- K2Ti2O5 (C2/m): r²SCAN formation energy per atom -2.91 eV atom⁻¹
- triclinic Cs4Te2Se3S (P1, No. 1): r²SCAN+rVV10 formation energy per atom -1.04 eV atom⁻¹
- tetragonal PdKCsC2 (P4_12_12, No. 92): GGA-PBEsol formation energy per atom 0.08 eV atom⁻¹
- Lu2AsTe (R-3m): r²SCAN+rVV10 formation energy per atom -1.59 eV atom⁻¹